Calculated properties

Within r²SCAN, monoclinic TiVO₄ (Cm) is found to have a magnetic moment per atom of 0.2 μB per atom.

orthorhombic KCu₂VSe₄ (Ama2) was studied in r²SCAN, where its magnetic moment per atom equals 0.0 μB per atom.

tetragonal Rb₂O (I4₁/amd) was studied in r2SCAN+rVV10, where its magnetic moment per atom equals 0.0 μB per atom.

tetragonal Au₄Al (I4/m) was studied in r²SCAN, where its magnetic moment per atom equals 0.0 μB per atom.

orthorhombic AgVCl₄ (Imma) was studied in r2SCAN+rVV10, where its magnetic moment per atom equals 0.0 μB per atom.

Within GGA-PBE, hexagonal SrCuP (P6₃/mmc) is found to have a magnetic moment per atom of 0.0 μB per atom.

Within r²SCAN, tetragonal SmRh₂Ga₇ (I4/mmm) (remark: 4f moments left out) is found to have a magnetic moment per atom of 0.0 μB per atom.

tetragonal AgHg₂GaSe₄ (I4̄2m) was studied in r2SCAN+rVV10, where its magnetic moment per atom equals 0.0 μB per atom.

Within r²SCAN, KIO4 (I41/a) is found to have a magnetic moment per atom of 0.0 μB per atom.

orthorhombic RbKS (Pnma) was studied in r2SCAN+rVV10, where its magnetic moment per atom equals 0.0 μB per atom.

trigonal Na₂BaHfSi₂O₈ (P3̄) was studied in HSE06, where its magnetic moment per atom equals 0.0 μB per atom.

Within r2SCAN+rVV10, tetragonal TiSiAs (I4/mmm) is found to have a magnetic moment per atom of 0.0 μB per atom.

trigonal Sr₆Ac₂O₉ (P3̄1m) was studied in r²SCAN, where its magnetic moment per atom equals 0.0 μB per atom.

monoclinic PtBr₄ (C2/c) was studied in r2SCAN+rVV10, where its magnetic moment per atom equals 0.0 μB per atom.

tetragonal Sr₂MgTeO₆ was studied in GGA-PBE, where its magnetic moment per atom equals 0.0 μB per atom.

rhombohedral KFeS₂ (R3̄c) was studied in r²SCAN, where its magnetic moment per atom equals 0.0 μB per atom.

Within r2SCAN+rVV10, rhombohedral RbPbCl₃ (R3̄) is found to have a magnetic moment per atom of 0.0 μB per atom.

Within LAK, orthorhombic Sr2Si (Pnma) is found to have a magnetic moment per atom of 0.0 μB per atom.

Within HSE06, orthorhombic SrTaO₂N (Ima2) is found to have a magnetic moment per atom of 0.0 μB per atom.

Within r2SCAN+rVV10, orthorhombic Ir₂Se₂BrCl (Pmm2) is found to have a magnetic moment per atom of 0.0 μB per atom.

Within r2SCAN+U, rhombohedral Ni₂FeCr₃O₈ (R3m) is found to have a magnetic moment per atom of 0.3 μB per atom. Experiment gives NiFe0.5Cr1.5O4 (alloy) a saturation moment per atom of 0.057 μB (per formula unit, saturation at 0 K, neutron diffraction).

Within r2SCAN+rVV10, monoclinic IrSbP (Pc) is found to have a magnetic moment per atom of 0.0 μB per atom.

Within r²SCAN, ScNi4P2 (P42/mnm) is found to have a magnetic moment per atom of 0.0 μB per atom.

rhombohedral Ca₅La₄C (R3m) was studied in GGA-PBE, where its magnetic moment per atom equals 0.0 μB per atom.